Relaxed structures from a DFT study of interstitial Na at the Si core of the 90° Shockley partial in SiC (F-43m)

They can include metastable forms and reference structures, such as a clean host or a free molecule. Learned potentials proposed many of the starting structures, and made any amorphous part.

The defect in the dipole's cell (C288NaSi288, charge -1), relaxed in r2SCAN:
577
Lattice="15.0888 -15.1411 0.0158 16.9147 15.1411 -0.0209 0 0 12.3218" pbc="T T T"
C 12.051 -10.417 0.011
Si 13.831 -9.776 0.01
C 8.442 -7.884 0.019
C 13.82 -7.884 0.007
Si 15.604 -7.25 0.006
C 15.643 -5.365 0.005
C 20.923 -5.379 0.005
Si 22.694 -4.783 0.021
Si 6.6 -4.703 0.016
Si 17.428 -4.729 0.002
C 22.749 -2.899 0.023
C 27.838 -2.918 0.007
C 6.512 -2.794 0.018
C 17.539 -2.843 0
C 2.593 -0.31 0.024
C 14.313 -0.312 -0.002
Si 0.791 0.323 0
C 16.292 2.215 -0.004
C 27.263 2.157 0.006
Si 18.09 2.843 -0.007
Si 29.037 2.83 -0.006
Si 12.854 2.908 -0.006
C 18.16 4.736 0
C 23.55 4.683 0.029
C 12.877 4.771 0.003
Si 25.349 5.33 0.006
Si 14.641 5.379 0.001
Si 19.953 5.353 0.005
C 9.338 7.244 -0.005
C 14.637 7.257 0.005
C 19.967 7.254 0.003
Si 11.104 7.853 0.018
Si 16.4 7.885 -0.001
Si 21.756 7.883 0.008
C 11.077 9.714 0.046
C 16.355 9.773 -0.005
C 21.726 9.791 0
Si 12.822 10.354 0.005
Si 18.116 10.402 -0.009
Si 14.461 12.907 -0.018
Si 11.005 0.509 0.109
Si 23.54 2.756 0.065
Si 24.517 -2.323 0.17
C 25.054 -0.5 0.606
Si 8.96 0.589 1.082
C 26.587 -0.495 1.317
C 9.433 -2.745 1.447
C 13.046 -12.936 1.547
C 14.734 -10.406 1.549
C 20.026 -10.361 1.528
Si 16.499 -9.766 1.547
C 11.128 -7.89 1.548
C 16.487 -7.884 1.545
C 21.773 -7.88 1.536
Si 12.927 -7.253 1.55
Si 23.543 -7.291 1.548
Si 18.255 -7.244 1.542
C 12.966 -5.354 1.548
C 18.288 -5.367 1.542
Si 9.371 -4.682 1.512
Si 14.773 -4.727 1.544
Si 20.061 -4.748 1.545
C 20.148 -2.867 1.538
C 14.886 -2.838 1.546
Si 16.701 -2.2 1.539
Si 11.378 -2.147 1.518
C 22.173 -0.38 1.49
C 16.948 -0.315 1.524
Si 18.768 0.314 1.496
Si 30.163 0.312 1.512
C 3.249 2.233 1.532
C 13.665 2.225 1.539
C 18.969 2.203 1.528
C 8.473 2.339 1.455
Si 20.797 2.805 1.533
Si 4.968 2.917 1.513
Si 15.443 2.851 1.539
Si 10.233 2.968 1.522
C 15.503 4.739 1.541
C 20.85 4.711 1.543
C 26.242 4.665 1.54
C 10.229 4.808 1.535
Si 6.694 5.407 1.504
Si 12.002 5.387 1.542
Si 17.281 5.364 1.541
C 17.287 7.255 1.541
Si 13.75 7.873 1.547
Si 19.064 7.878 1.542
C 13.709 9.749 1.548
C 19.02 9.772 1.537
Si 15.456 10.393 1.537
Si 20.792 10.392 1.538
C 15.359 12.279 1.524
Si 17.092 12.929 1.524
C 16.877 14.821 1.518
Si 14.805 -12.293 1.55
Si 11.127 -9.805 1.552
Si 7.543 -7.237 1.56
C 23.538 -5.445 1.558
C 7.547 -5.301 1.552
Si 25.286 -4.838 1.624
C 3.73 -2.853 1.552
Si 21.919 -2.269 1.553
Si 26.958 -2.33 1.555
Si 5.453 -2.245 1.563
C 5.258 -0.262 1.604
C 11.792 -0.293 1.586
Si 3.437 0.349 1.558
Si 13.538 0.332 1.56
Si 26.262 2.728 1.553
Si 22.654 5.327 1.569
C 11.99 7.247 1.555
C 22.666 7.251 1.551
C 25.258 -2.995 1.715
C 24.382 2.108 1.657
Na 7.314 -0.931 1.842
Si 23.916 0.233 1.869
C 9.165 -0.277 2.897
C 29.272 -0.337 3.012
Si 21.339 0.271 3.019
Si 27.394 0.264 2.964
Si 7.586 2.952 3.008
C 7.58 4.802 3.037
C 15.707 -12.926 3.09
Si 17.453 -12.28 3.093
C 12.047 -10.424 3.09
C 17.39 -10.4 3.087
Si 13.829 -9.78 3.088
Si 19.143 -9.752 3.08
C 8.442 -7.886 3.098
C 13.82 -7.889 3.087
C 19.127 -7.884 3.081
Si 15.603 -7.253 3.085
Si 20.89 -7.269 3.078
Si 10.239 -7.237 3.086
C 15.643 -5.366 3.084
C 20.899 -5.414 3.084
C 10.262 -5.31 3.075
Si 22.663 -4.843 3.091
Si 6.642 -4.656 3.101
Si 12.087 -4.708 3.088
Si 17.428 -4.729 3.082
C 22.673 -3.018 3.089
C 27.841 -2.905 3.103
C 12.178 -2.806 3.098
C 17.537 -2.846 3.079
C 6.586 -2.72 3.104
Si 2.828 -2.202 3.105
Si 8.795 -2.18 3.104
Si 14.045 -2.189 3.09
Si 19.323 -2.219 3.076
C 2.604 -0.308 3.092
C 14.321 -0.31 3.112
C 19.551 -0.332 3.055
Si 0.804 0.324 3.074
Si 16.123 0.323 3.085
Si 10.922 0.361 3.097
C 11.035 2.248 3.057
C 16.298 2.213 3.077
C 21.662 2.159 3.096
C 27.239 2.162 3.066
C 5.814 2.377 3.069
Si 18.096 2.841 3.073
Si 29.025 2.82 3.061
Si 12.814 2.859 3.075
C 12.855 4.739 3.082
C 18.164 4.736 3.078
C 23.547 4.682 3.13
Si 25.349 5.326 3.088
Si 9.346 5.402 3.071
Si 14.628 5.363 3.082
Si 19.959 5.354 3.083
C 14.629 7.245 3.085
C 9.337 7.253 3.081
C 19.973 7.26 3.081
Si 11.107 7.847 3.101
Si 16.395 7.878 3.081
Si 21.765 7.893 3.087
C 11.086 9.699 3.129
C 16.351 9.768 3.078
C 21.749 9.815 3.077
Si 12.821 10.356 3.095
Si 18.112 10.399 3.077
C 18.001 12.291 3.07
Si 14.455 12.915 3.057
Si 23.53 2.758 3.186
Si 24.352 -2.347 3.267
Si 5.927 0.55 3.256
C 23.846 -0.514 3.73
Si 8.12 0.504 4.236
C 22.307 -0.5 4.404
C 26.73 -0.382 4.549
C 8.438 2.314 4.538
C 13.032 -12.94 4.624
Si 14.799 -12.298 4.629
C 14.73 -10.41 4.629
C 20.025 -10.354 4.631
Si 11.145 -9.783 4.632
Si 16.497 -9.769 4.627
C 11.138 -7.878 4.626
C 16.484 -7.886 4.626
C 21.775 -7.879 4.619
Si 23.544 -7.281 4.636
Si 7.544 -7.24 4.642
Si 12.933 -7.249 4.625
Si 18.252 -7.248 4.623
C 12.972 -5.355 4.624
C 18.283 -5.373 4.623
C 23.54 -5.428 4.644
C 7.552 -5.306 4.639
Si 20.055 -4.761 4.621
Si 9.379 -4.698 4.639
Si 14.776 -4.728 4.626
C 20.134 -2.89 4.62
C 3.789 -2.832 4.628
C 14.894 -2.843 4.625
Si 21.901 -2.325 4.611
Si 26.953 -2.273 4.633
Si 5.56 -2.159 4.636
Si 16.704 -2.201 4.619
C 16.952 -0.317 4.622
Si 13.47 0.342 4.647
Si 18.749 0.318 4.604
Si 30.142 0.309 4.572
C 3.248 2.232 4.622
C 13.652 2.224 4.62
C 18.957 2.208 4.617
Si 15.439 2.847 4.617
Si 20.778 2.82 4.621
Si 26.333 2.806 4.638
Si 4.968 2.928 4.628
Si 10.204 2.9 4.594
C 15.5 4.737 4.621
C 20.843 4.722 4.628
C 26.277 4.709 4.623
C 10.217 4.765 4.606
Si 22.647 5.338 4.65
Si 6.698 5.405 4.591
Si 11.989 5.368 4.624
Si 17.281 5.363 4.619
C 11.985 7.234 4.637
C 17.289 7.256 4.62
C 22.664 7.258 4.632
Si 13.747 7.864 4.627
Si 19.068 7.882 4.621
C 13.711 9.74 4.628
C 19.03 9.779 4.615
Si 15.455 10.393 4.617
Si 20.807 10.415 4.617
C 15.357 12.284 4.605
Si 17.093 12.93 4.608
C 16.877 14.823 4.587
Si 25.295 -4.827 4.684
C 25.273 -2.976 4.74
C 9.465 -2.77 4.685
Si 11.353 -2.155 4.672
C 5.141 -0.283 4.701
C 11.61 -0.269 4.697
Si 3.395 0.337 4.656
C 24.554 2.141 4.742
Si 24.983 0.259 4.954
C 7.825 -0.286 5.948
Si 21.513 0.261 6.049
Si 8.326 -2.141 6.112
C 19.642 -0.336 6.102
C 29.353 -0.34 6.128
Si 27.559 0.263 6.083
C 21.693 2.16 6.138
C 5.873 2.259 6.142
C 11.078 2.341 6.149
Si 7.59 2.934 6.097
C 7.579 4.788 6.123
Si 9.346 5.387 6.145
C 18.02 12.298 6.149
Si 14.46 12.906 6.146
C 15.703 -12.926 6.171
Si 17.45 -12.28 6.174
C 12.051 -10.418 6.173
C 17.39 -10.395 6.168
Si 13.831 -9.777 6.171
Si 19.141 -9.734 6.164
C 8.443 -7.885 6.181
C 13.82 -7.885 6.168
C 19.132 -7.865 6.163
Si 10.242 -7.252 6.171
Si 15.604 -7.251 6.167
Si 20.901 -7.25 6.16
C 15.644 -5.365 6.166
C 20.923 -5.379 6.165
C 10.278 -5.343 6.163
Si 22.694 -4.783 6.182
Si 6.601 -4.701 6.176
Si 12.1 -4.72 6.168
Si 17.428 -4.729 6.164
C 22.749 -2.899 6.184
C 27.838 -2.919 6.169
C 6.526 -2.804 6.17
C 12.221 -2.83 6.175
C 17.54 -2.843 6.161
Si 2.861 -2.197 6.177
Si 14.054 -2.199 6.169
Si 19.335 -2.216 6.152
C 2.6 -0.309 6.199
C 14.313 -0.314 6.166
Si 0.796 0.323 6.168
Si 16.11 0.326 6.152
Si 6.049 0.364 6.182
C 16.291 2.214 6.158
C 27.263 2.157 6.168
Si 18.089 2.843 6.155
Si 23.54 2.756 6.227
Si 29.037 2.83 6.156
Si 12.836 2.896 6.158
C 18.16 4.737 6.161
C 23.55 4.683 6.191
C 12.871 4.763 6.164
Si 25.35 5.329 6.168
Si 14.636 5.375 6.162
Si 19.953 5.354 6.166
C 9.338 7.241 6.156
C 14.636 7.254 6.166
C 19.968 7.256 6.164
Si 11.103 7.85 6.179
Si 16.4 7.885 6.161
Si 21.757 7.886 6.169
C 11.077 9.713 6.208
C 16.359 9.774 6.158
C 21.73 9.792 6.158
Si 12.822 10.353 6.167
Si 18.122 10.407 6.156
Si 24.516 -2.323 6.331
Si 10.932 0.491 6.295
C 25.053 -0.5 6.767
Si 8.829 0.5 7.314
C 26.586 -0.495 7.478
C 9.413 -2.74 7.615
C 8.453 2.314 7.62
C 13.047 -12.936 7.709
Si 14.807 -12.293 7.712
C 14.734 -10.406 7.71
C 20.028 -10.364 7.69
Si 11.128 -9.807 7.714
Si 16.5 -9.767 7.709
C 11.13 -7.894 7.712
C 16.487 -7.884 7.706
C 21.773 -7.881 7.696
Si 12.928 -7.255 7.712
Si 23.543 -7.292 7.709
Si 7.544 -7.235 7.722
Si 18.255 -7.244 7.704
C 12.969 -5.358 7.712
C 18.288 -5.367 7.704
C 23.537 -5.445 7.718
C 7.55 -5.3 7.712
Si 9.37 -4.671 7.676
Si 14.775 -4.729 7.707
Si 20.061 -4.748 7.706
C 20.148 -2.867 7.699
C 3.821 -2.811 7.718
C 14.891 -2.84 7.711
Si 21.919 -2.268 7.714
Si 26.957 -2.33 7.716
Si 11.353 -2.151 7.687
Si 16.703 -2.201 7.702
Si 5.608 -2.145 7.732
C 22.173 -0.38 7.651
C 11.773 -0.297 7.747
C 16.951 -0.316 7.685
Si 3.473 0.346 7.724
Si 13.521 0.329 7.719
Si 18.769 0.314 7.657
Si 30.163 0.312 7.674
C 3.258 2.231 7.694
C 13.658 2.221 7.699
C 18.97 2.203 7.689
Si 26.262 2.728 7.715
Si 15.438 2.85 7.699
Si 20.797 2.806 7.694
Si 4.979 2.909 7.676
Si 10.209 2.945 7.681
C 15.502 4.739 7.702
C 20.851 4.713 7.704
C 26.242 4.665 7.702
C 10.222 4.794 7.696
Si 22.654 5.329 7.73
Si 6.695 5.405 7.664
Si 11.995 5.379 7.703
Si 17.281 5.368 7.701
C 11.988 7.242 7.716
C 17.292 7.261 7.702
C 22.667 7.254 7.712
Si 13.748 7.871 7.708
Si 19.072 7.89 7.702
C 13.71 9.748 7.71
C 19.039 9.789 7.698
Si 15.458 10.393 7.698
Si 20.819 10.429 7.697
C 15.363 12.28 7.686
Si 17.099 12.93 7.686
C 16.877 14.821 7.681
Si 25.286 -4.838 7.785
C 5.334 -0.256 7.773
C 24.383 2.108 7.818
C 25.257 -2.996 7.875
Si 23.916 0.233 8.03
C 9.106 -0.279 9.048
Si 27.394 0.264 9.124
C 17.391 -10.401 9.247
Si 13.829 -9.781 9.249
Si 19.144 -9.754 9.24
C 13.821 -7.89 9.249
C 19.127 -7.885 9.242
Si 15.603 -7.253 9.246
Si 20.89 -7.269 9.239
Si 10.238 -7.236 9.246
C 15.644 -5.367 9.246
C 20.899 -5.414 9.244
C 10.261 -5.311 9.233
Si 12.085 -4.709 9.248
Si 17.429 -4.729 9.243
C 22.673 -3.018 9.25
C 17.539 -2.847 9.241
Si 2.859 -2.197 9.248
Si 14.041 -2.191 9.249
Si 19.324 -2.219 9.238
Si 8.606 -2.108 9.176
C 2.616 -0.306 9.246
C 19.552 -0.332 9.216
C 29.27 -0.337 9.172
Si 0.812 0.325 9.231
Si 16.121 0.322 9.243
Si 21.34 0.271 9.18
Si 10.887 0.352 9.243
C 11.025 2.241 9.216
C 16.298 2.214 9.236
C 27.238 2.162 9.227
C 5.824 2.355 9.227
Si 18.096 2.842 9.233
Si 29.025 2.819 9.222
Si 12.805 2.855 9.233
Si 7.583 2.952 9.167
C 12.853 4.737 9.242
C 18.166 4.738 9.238
C 7.58 4.803 9.199
Si 25.349 5.327 9.249
Si 9.345 5.401 9.23
Si 14.627 5.362 9.242
Si 19.961 5.358 9.243
C 14.63 7.246 9.245
C 9.337 7.253 9.241
C 19.978 7.267 9.242
Si 16.398 7.881 9.241
Si 21.771 7.903 9.247
C 16.357 9.771 9.238
C 21.761 9.831 9.239
Si 18.12 10.405 9.235
C 18.019 12.297 9.226
Si 14.454 12.915 9.216
C 15.71 -12.926 9.25
Si 17.458 -12.282 9.252
C 12.047 -10.425 9.251
C 8.441 -7.885 9.26
Si 22.663 -4.843 9.252
Si 6.653 -4.641 9.257
C 27.84 -2.905 9.263
C 12.174 -2.809 9.255
C 6.644 -2.669 9.257
C 14.319 -0.312 9.266
C 21.662 2.16 9.257
Si 23.53 2.759 9.347
C 23.547 4.683 9.29
Si 11.106 7.847 9.261
C 11.086 9.699 9.289
Si 12.821 10.356 9.255
Si 24.351 -2.347 9.428
Si 6.014 0.505 9.367
C 23.846 -0.514 9.891
Si 8.113 0.518 10.389
C 22.307 -0.5 10.565
C 26.73 -0.382 10.71
Si 30.141 0.309 10.73
C 8.445 2.325 10.703
Si 6.697 5.406 10.75
C 16.877 14.823 10.742
C 13.032 -12.94 10.784
Si 14.8 -12.298 10.788
C 14.73 -10.41 10.79
C 20.027 -10.359 10.789
Si 11.145 -9.783 10.792
Si 16.497 -9.769 10.787
C 11.138 -7.878 10.786
C 16.484 -7.887 10.787
C 21.775 -7.878 10.779
Si 23.544 -7.281 10.796
Si 7.543 -7.236 10.801
Si 12.933 -7.249 10.786
Si 18.253 -7.248 10.783
C 12.972 -5.355 10.783
C 18.284 -5.374 10.784
C 23.54 -5.428 10.804
C 7.549 -5.3 10.798
Si 20.055 -4.761 10.782
Si 25.295 -4.826 10.844
Si 9.371 -4.681 10.78
Si 14.776 -4.728 10.786
C 20.134 -2.89 10.781
C 3.798 -2.829 10.787
C 14.893 -2.843 10.783
C 9.419 -2.749 10.764
Si 21.902 -2.325 10.772
Si 26.952 -2.273 10.793
Si 11.322 -2.155 10.808
Si 16.704 -2.201 10.779
Si 5.567 -2.145 10.785
C 5.156 -0.279 10.831
C 11.607 -0.27 10.837
C 16.952 -0.317 10.78
Si 3.405 0.339 10.803
Si 13.472 0.342 10.795
Si 18.749 0.318 10.763
C 3.25 2.232 10.783
C 13.654 2.225 10.776
C 18.958 2.208 10.777
Si 15.441 2.848 10.775
Si 20.778 2.821 10.782
Si 26.333 2.807 10.799
Si 4.973 2.92 10.775
Si 10.209 2.907 10.751
C 15.502 4.738 10.78
C 20.844 4.723 10.788
C 26.277 4.71 10.784
C 10.219 4.77 10.767
Si 22.648 5.34 10.81
Si 11.991 5.371 10.784
Si 17.282 5.365 10.779
C 11.987 7.236 10.797
C 17.291 7.258 10.781
C 22.664 7.26 10.792
Si 13.748 7.866 10.787
Si 19.07 7.884 10.781
C 13.711 9.741 10.788
C 19.033 9.782 10.776
Si 15.456 10.394 10.776
Si 20.81 10.419 10.776
C 15.357 12.285 10.761
Si 17.093 12.93 10.758
C 25.273 -2.975 10.901
C 24.554 2.141 10.903
Si 24.983 0.259 11.115
C 7.86 -0.258 12.111
Si 8.359 -2.163 12.203
Si 21.513 0.261 12.21
Si 27.56 0.263 12.243
C 15.701 -12.926 12.331
Si 17.447 -12.278 12.331
C 17.39 -10.395 12.328
Si 19.141 -9.735 12.321
C 19.132 -7.866 12.323
Si 10.24 -7.247 12.327
Si 20.901 -7.249 12.321
C 10.273 -5.334 12.312
Si 12.097 -4.717 12.323
C 12.21 -2.827 12.317
Si 2.833 -2.199 12.317
Si 14.05 -2.197 12.321
Si 19.335 -2.216 12.313
C 19.641 -0.336 12.262
C 29.354 -0.34 12.287
Si 16.111 0.327 12.31
Si 6.016 0.391 12.31
C 21.693 2.16 12.299
C 5.871 2.27 12.306
C 11.1 2.361 12.306
Si 7.594 2.945 12.253
C 7.579 4.795 12.285
Si 9.348 5.392 12.304
C 18.005 12.294 12.302
